Simulation summary

pristine (010) facet of Pnma NiSi (smallest lattice constant b), surface Ni atom (bonded to 4 Si, and to Hf of the adsorbate; 0.1 Å below the adsorbate-free surface's top heavy atom) beside intact adsorbed Hf(NMe2)4, coverage 0.44 per nm² | r2SCAN ΔSCF on r2SCAN+rVV10 geometries (remark: its lab check passed, but had no case like this; the thin slab distorts; the surface is metastable, as it has a lower form; partly dissociated, with a bond stretched by over 18%) | Ni 2p3/2 binding energy shift relative to the substrate peak: -0.66 eV | Ni 2p3/2 CLS in the initial-state approximation, relative to the substrate peak: -0.78 eV | screening component of the substrate-referenced nickel 2p3/2 binding-energy shift: 0.12 eV